{"formula": "Mg8RuRh3Ir2Au2", "sg": "Pm", "xc": "PET-OMAD-S (machine-learned potential)", "heat of formation [eV/atom]": -0.3}
{"formula": "ZrPt4Hg2Au2", "sg": "Imm2", "xc": "WC", "remark": "doubtful: it includes the strain energy of another functional's geometry", "heat of formation [eV/atom]": -0.3}
{"formula": "Y4P2TeSe", "sg": "C2/m", "xc": "PET-MAD-S 1.6 (machine-learned potential)", "heat of formation [eV/atom]": -1.9}
{"formula": "ZrNiSi", "sg": "I4/mmm", "xc": "optB86b-vdW", "remark": "doubtful: it includes the strain energy of another functional's geometry", "heat of formation [eV/atom]": -0.9}
{"formula": "Sc3InN4", "sg": "Pmmn", "xc": "GGA-PBEsol", "heat of formation [eV/atom]": -1.5}
{"formula": "TiTcPtAl", "sg": "F-43m", "xc": "DFT-LDA", "heat of formation [eV/atom]": -0.9}
{"formula": "SrPt2In2", "sg": "P2_1/m", "xc": "GGA-PBEsol", "heat of formation [eV/atom]": -0.7}
{"formula": "AlIn2GaTeSeS2", "sg": "Pm", "xc": "AM05", "heat of formation [eV/atom]": -0.5}
{"formula": "InAu3Sn", "sg": "Pmmn", "xc": "GGA-PBEsol", "heat of formation [eV/atom]": -0.2}
{"formula": "Ti5In", "sg": "Cmmm", "xc": "HSE", "remark": "doubtful: it includes the strain energy of another functional's geometry", "heat of formation [eV/atom]": -0.1}
{"formula": "GeSSe", "sg": "Pccm", "xc": "DFT-LDA", "remark": "doubtful: it includes the strain energy of another functional's geometry", "heat of formation [eV/atom]": -0.2}
{"formula": "Co2Cu5", "sg": "I4/mmm", "xc": "GGA-PBEsol", "heat of formation [eV/atom]": 0.1}
{"formula": "Sc2IrPt", "sg": "P4/mmm", "xc": "GGA-PBEsol", "heat of formation [eV/atom]": -1.1}
{"formula": "NaGeP", "sg": "P6_3mc", "xc": "GGA-PBEsol", "heat of formation [eV/atom]": -0.3}
{"formula": "Ag2RhBr6", "sg": "P-31m", "xc": "rVV10", "heat of formation [eV/atom]": -0.6}
{"formula": "SrMgPdAg", "sg": "R3m", "xc": "GGA-PBEsol", "heat of formation [eV/atom]": -0.4}
{"formula": "V9Se8", "sg": "P1", "xc": "r²SCAN", "remark": "doubtful: it includes the strain energy of another functional's geometry", "heat of formation [eV/atom]": -0.8}
{"formula": "KZrSe2F", "sg": "P21/m", "xc": "HSE", "heat of formation [eV/atom]": -2.2}
{"formula": "BaCaGa", "sg": "P4/nmm", "xc": "vdW-DF3-opt2", "remark": "doubtful: it includes the strain energy of another functional's geometry", "heat of formation [eV/atom]": -0.3}
{"formula": "Mg3CdSeTe3", "sg": "Amm2", "xc": "PET-OMAD-S+D3(BJ) (machine-learned potential)", "heat of formation [eV/atom]": -0.7}
{"formula": "In2Ga2AsSb3", "sg": "Amm2", "xc": "SOGGA", "heat of formation [eV/atom]": -0.1}
{"formula": "Sc4IrRh3Pt4Zn4", "sg": "P-43m", "xc": "PET-OMat-S (machine-learned potential)", "heat of formation [eV/atom]": -0.8}
{"formula": "CaRhSiN", "sg": "P4/nmm", "xc": "MACE-MPA-0 (machine-learned potential)", "heat of formation [eV/atom]": -1.1}
{"formula": "ScAg3AsPO8", "sg": "Cm", "xc": "rSCAN", "remark": "doubtful: it includes the strain energy of another functional's geometry", "heat of formation [eV/atom]": -1.7}